First-principles data

1. Ta2Si (space group I4/mcm, No. 140): HSE ΔEf -0.67 eV per atom [expt.: formation enthalpy -125.6 kJ/mol (tetragonal)]